Calculated properties

At the DFT-PBEsol level, PdNiAgSn in I-4m2 shows a ΔH_f of -0.22 eV/atom. According to DFT-PBEsol, TaNb2Cr2Mo in Cmmm, no. 65 (under biaxial strain of -1.2% in the (010) plane) has a DOS within ~0.2 eV of E_F of 0.758 states/eV per atom, an energy relative to the unstrained structure of 4.903 meV per atom and an average in-plane normal stress (+ tensile, − compressive) of -4.330 GPa. At the DFT (r2SCAN) level, MgNaAgSnS4 in I-4, no. 82 shows a volume per atom of 24.9 Å^3/atom. At the DFT (r2SCAN) level, Na2LaBiTeS3 in Pm, no. 6 (uniaxial [001] strain of +1%, laterally clamped) shows a calculated bandgap of 2.15 eV. According to hybrid DFT (HSE06), SnSi3 in P-3m1, no. 164 has a volume per atom of 23.4 Å^3/atom. According to r2SCAN+SOC, In2Al2N3Sb in Pm has a DOS within ~0.2 eV of E_F of 0.121 states/eV per atom. At the PET-OMAD-S (machine-learned potential) level, KRbLi2Te2 in P4mm, no. 99 shows a volume per atom of 30.3 Å^3/atom. According to DFT (r2SCAN), V4C3 in C2/m, no. 12 has a DOS within ~0.2 eV of E_F of 0.553 states/eV per atom and a ΔE (vs. Cmmm phase) of 36.50 meV per atom. At the DFT (r2SCAN) level, BaScHg2Al2 in P-3m1 shows a ΔH_f of -0.46 eV/atom. According to PET-MAD-S 1.6 (machine-learned potential), PbGe4SeTe4 in I4/mmm, no. 139 (remark: without LO-TO splitting) has a maximum zone-center phonon frequency (no LO-TO splitting) of 144 cm-1. At the DFT (LDA) level, Mg2BeHgTe4 in P-42m, no. 111 shows a harmonic mean of the directional hole effective masses of 0.234 mₑ. At the HSE12s level, Sc3SiO in Pm-3m, no. 221 shows a volume per atom of 15.8 Å^3/atom. According to DFT (r2SCAN), LaCo2Ge2 in I4/mmm, no. 139 has a volume per atom of 17.0 Å^3/atom. At the DFT (LDA) level, IrRuPt2O8 in Immm, no. 71 shows a calculated bandgap of 0.00 eV. According to hybrid DFT (HSE06), LaRh2Si2N in I4/mmm has a B_0 of 183 GPa. At the r2SCAN+D3(BJ) level, Zr2S4Br3Cl in P1, no. 1 shows a harmonic mean of the directional hole effective masses of 1.866 mₑ.